GaAl7N8 (Cm), Ce on Al's site, an ordered alloy, on the 4b site with 4 N neighbours at a mean 1.89 Å by DD-RSH-CAM => nearest-neighbour distance dNN of Ce (neighbour: N), charge +1 2.14 angstrom, off-center distance of the Ce dopant, charge state +1 0.06 angstrom, nearest-neighbour distance dNN of Ce (neighbour: N), charge 0 2.23 angstrom, off-center distance of the Ce dopant, charge state 0 0.02 angstrom